[MACE-MPA-0 (machine-learned potential)] Sr₅Au₂Ag (Fmmm, orthorhombic), indium-on-gold substitution, 1 in 8: substitution energy = 1.02 eV
[MACE-MPA-0 (machine-learned potential)] ZrS (I41md), Sn substituting for Zr, 1 in 18: substitution energy = 3.13 eV
[PBEsol+D3(BJ)] Ca₂MgS₃ (P-3m1, trigonal), antimony-on-magnesium substitution, 1 in 4 (remark: doubtful: it includes the strain energy of another functional's geometry): substitution energy = 4.24 eV
[MACE-MPA-0 (machine-learned potential)] Zr₃TaWC₅ (R3m, rhombohedral), vanadium-on-zirconium substitution (site 3 of 3), 1 in 12 (remark: doubtful: the result may have an error that comes from the set-up or the analysis): substitution energy = 1.45 eV
[r2SCAN+SOC] Ba4SrCa3 (P4/mmm), Zr substituting for Sr, 1 in 4: substitution energy = 2.25 eV
[DFT-HSE06] rhombohedral barium bismuth oxide, lead-on-bismuth substitution (site 1 of 2), 1 in 6 (remark: doubtful: it includes the strain energy of another functional's geometry): substitution energy = 0.77 eV
[DFT-r2SCAN] Y4AgIn (P4/mmm), Pt substituting for Ag, 1 in 4: substitution energy = -1.96 eV
[r2SCAN+SOC] Zr₂TiS₂Se₄ (P3m1, trigonal), niobium-on-zirconium substitution (next to 6 Se), 1 in 8 (remark: doubtful: it includes the strain energy of another functional's geometry): substitution energy = 1.95 eV
[DFT-HSE06] Mg5RhAg (P4/mmm), Ni substituting for Rh, 1 in 4: substitution energy = 1.36 eV
[DFT (LDA)] InGaNAs (Pmc21), O substituting for N, 1 in 8 (remark: doubtful: it includes the strain energy of another functional's geometry): substitution energy = -1.90 eV
[r2SCAN+SOC] CaCu2O3 (Pmmn), Pb substituting for Cu, 1 in 16 (remark: doubtful: it includes the strain energy of another functional's geometry): substitution energy = 0.65 eV
[r2SCAN+SOC] Cd₄Zn₂STe₅ (P1, triclinic), gallium-on-zinc substitution (site 1 of 2), 1 in 6 (remark: doubtful: it includes the strain energy of another functional's geometry): substitution energy = 1.17 eV
[MACE-MPA-0 (machine-learned potential)] MnAl (manganese aluminum) (Pm-3m, cubic), beryllium-on-aluminum substitution, 1 in 16: substitution energy = 0.63 eV
[DFT-PBEsol] fergusonite YNbO4 (C2/c), Na substituting for Nb, 1 in 4: substitution energy = 12.38 eV
[DFT-PBEsol] Pd₃In (Pm-3m, cubic), antimony-on-palladium substitution, 1 in 24 (remark: doubtful): substitution energy = -1.02 eV
[DFT-HSE06] MgCd₅S₆ (P3m1, trigonal), tellurium-on-sulfur substitution (site 2 of 6), 1 in 18: substitution energy = 0.68 eV
[r2SCAN+SOC] BaMg₂S₃ (Immm, orthorhombic), tellurium-on-sulfur substitution (6-fold site), 1 in 27 (remark: doubtful: it includes the strain energy of another functional's geometry): substitution energy = 1.47 eV
[DFT-HSE06] Mg₂Pd₈Zn (Cmmm, orthorhombic), indium-on-magnesium substitution, 1 in 6: substitution energy = -0.12 eV
[TM] Mg₃Au (P6₃cm, hexagonal), indium-on-gold substitution, 1 in 6 (remark: doubtful: it includes the strain energy of another functional's geometry): substitution energy = 1.11 eV
[DFT-r2SCAN] rhombohedral Ba₂BiTaO₆, yttrium-on-barium substitution, 1 in 6: substitution energy = 0.46 eV
[DFT-PBEsol] calcite-type iron(III) borate, cobalt-on-iron substitution, 1 in 8 (remark: doubtful): substitution energy = 0.73 eV
[optB88-vdW] Heusler NbCo2Al (Fm-3m), Ir substituting for Co, 1 in 16 (remark: doubtful: it includes the strain energy of another functional's geometry): substitution energy = -0.31 eV
[LAK] In₅GaP₄Sb₂ (Pm, monoclinic), tin-on-indium substitution (site 1 of 5), 1 in 10 (remark: doubtful: it includes the strain energy of another functional's geometry): substitution energy = 1.48 eV
[r2SCAN+rVV10] Ge₂Sb₄Se₃Te₅ (Cm, monoclinic), bismuth-on-tellurium substitution (site 5 of 5), 1 in 15: substitution energy = 0.46 eV
[DFT-r2SCAN] MgLa₂Zn₃In₄ (C222, orthorhombic), germanium-on-indium substitution (site 2 of 3), 1 in 12: substitution energy = 0.30 eV
[DFT (LDA)] ordered InP₀.₄As₀.₆ (F222, orthorhombic), selenium-on-arsenic substitution (site 2 of 2), 1 in 9 (remark: doubtful: it includes the strain energy of another functional's geometry): substitution energy = 0.10 eV
[PET-MAD-S 1.6 (machine-learned potential)] Cu2CdSiSe4 (Pmn21), Hg substituting for Cd, 1 in 4: substitution energy = 1.00 eV
[PET-OMat-S (machine-learned potential)] CdHg₃STe₃ (R3m, rhombohedral), indium-on-cadmium substitution, 1 in 4: substitution energy = 0.10 eV
[DFT-PBEsol] CaVB4 (P6/mmm), Ti substituting for V, 1 in 4: substitution energy = -0.79 eV
[DFT-r2SCAN] monoclinic barium iridium trioxide (C2/m, monoclinic), tin-on-iridium substitution (site 2 of 4), 1 in 6: substitution energy = -1.92 eV
[mBEEF] CdAs₂ (cadmium diarsenide) (I4₁22, tetragonal), copper-on-arsenic substitution, 1 in 16 (remark: doubtful: it includes the strain energy of another functional's geometry): substitution energy = 1.67 eV
[SevenNet-0 (machine-learned potential)] Pt₂Ni₃CuAl₆ (Cm, monoclinic), silver-on-platinum substitution (next to 8 Al, 1 Cu, 4 Ni and 1 Pt), 1 in 6: substitution energy = 2.05 eV